Calculated properties

| Formula | Symmetry | Case | measured | Functional | Result |
|---|---|---|---|---|---|
| orthorhombic YSc₂N₃ | Cmcm | - | - | PBE | softest optical mode frequency at q = 0 (negative if unstable) -53.87 cm-1 |
| Li2InPb | Fm-3m | - | - | MACE-MPA-0 (machine-learned potential) | softest optical mode frequency at q = 0 (negative if unstable) 66.61 cm-1 |
| orthorhombic RuCo₃Si₈ | Cmmm | - | - | MACE-MPA-0 (machine-learned potential) | softest optical mode frequency at q = 0 (negative if unstable) 61.63 cm-1 |
| 2H-NbS2 | P63/mmc | at 4 GPa | - | rev-vdW-DF2 | softest optical mode frequency at q = 0 (negative if unstable) 28.76 cm-1 |
| tetragonal GaPSe₄ | I4̄ | - | - | PBE | softest optical mode frequency at q = 0 (negative if unstable) 49.14 cm-1; ε∞ (isotropic average) 6.986; static refractive index n(0) averaged over directions 2.643 |
| cubic IrSn₂ | Fm3̄m | - | - | PBEsol | softest optical mode frequency at q = 0 (negative if unstable) 145.2 cm-1 |
| monoclinic Ru₂CoNi | P2/m | - | - | SevenNet-l3i5 (machine-learned potential) | softest optical mode frequency at q = 0 (negative if unstable) 61.10 cm-1 |
| orthorhombic Ga₂AlAs₃ | Imm2 | +1.6% axial strain along [010] at fixed cross-section | - | GFN1-xTB (tight binding) | softest optical mode frequency at q = 0 (negative if unstable) 62.40 cm-1 |
| SnGe3O8 | P2 | -2% uniaxial strain along [001] | - | PBEsol | softest optical mode frequency at q = 0 (negative if unstable) 161.3 cm-1; ε∞ (isotropic average) 4.591; static refractive index n(0) averaged over directions 2.143 |
| tetragonal La₂RuAlO₆ | P4/mmm | - | - | SevenNet-0 (machine-learned potential) | softest optical mode frequency at q = 0 (negative if unstable) -83.53 cm-1 |
| rhombohedral InScO₃ | R3c | - | - | LDA | softest optical mode frequency at q = 0 (negative if unstable) 144.6 cm-1 |
| orthorhombic Ga₃PSb₂ | Imm2 | -3.6% biaxial (010) strain at constant perpendicular cell length | - | r2SCAN | softest optical mode frequency at q = 0 (negative if unstable) 50.02 cm-1 |
| gamma-gallium(II) selenide | R3m | +1.5% (0001) biaxial strain | - | rVV10 | softest optical mode frequency at q = 0 (negative if unstable) 54.57 cm-1 |
| orthorhombic calcium titanium oxide (CaTiO₃) | Amm2 | - | CaTiO3 (Pnma): electronic permittivity = 6 (square of refractive index); CaTiO3 (perovskite, Pnma): refractive index = 2.34 (at 589 nm) | PBE | softest optical mode frequency at q = 0 (negative if unstable) 29.33 cm-1; ε∞ (isotropic average) 5.551; static refractive index n(0) averaged over directions 2.356 |
| hexagonal Na₆MnO₄ | P6₃mc | - | - | PET-OMat-S (machine-learned potential) | softest optical mode frequency at q = 0 (negative if unstable) 74.58 cm-1 |
| monoclinic In₂Al₄N₃As₃ | Cm | - | - | MACE-MPA-0 (machine-learned potential) | softest optical mode frequency at q = 0 (negative if unstable) 65.94 cm-1 |
| 4H-germanium | P6₃/mmc | -2% (0001) biaxial strain | - | PW91 | softest optical mode frequency at q = 0 (negative if unstable) 46.95 cm-1 |
| cubic calcium tin oxide (CaSnO₃) | Pm3̄m | keeping the CaTiO₃ lattice | - | WC | softest optical mode frequency at q = 0 (negative if unstable) -116.2 cm-1 |
| hexagonal Ba₂AgAuSb₂ | P6̄m2 | - | - | MACE-MPA-0 (machine-learned potential) | softest optical mode frequency at q = 0 (negative if unstable) 47.60 cm-1 |
| rhombohedral PtAgRh₃ | R3m | - | - | PET-OMAD-S (machine-learned potential) | softest optical mode frequency at q = 0 (negative if unstable) 64.92 cm-1 |
| thortveitite-type magnesium pyroarsenate | - | +3% (010) biaxial strain | - | PET-OMat-S (machine-learned potential) | softest optical mode frequency at q = 0 (negative if unstable) -75.35 cm-1 |
| wurtzite boron nitride | - | -1% (112̄0) biaxial strain | unstrained BN (phase not stated): electronic permittivity = 4.5 | PBEsol | softest optical mode frequency at q = 0 (negative if unstable) 468.4 cm-1; ε∞ (isotropic average) 4.625 |
| hexagonal NbCu | P6₃/mmc | - | - | MACE-MPA-0 (machine-learned potential) | softest optical mode frequency at q = 0 (negative if unstable) 96.96 cm-1 |
| rhombohedral BiGaO₃ | R3̄c | - | - | SevenNet-0 (machine-learned potential) | softest optical mode frequency at q = 0 (negative if unstable) -150.8 cm-1 |